| compound | space group | theory | volume [Å3/atom] |
|---|---|---|---|
| V<sub>2</sub>TeSe<sub>3</sub> | P-3m1 | HSE06+D3(BJ) | 20 |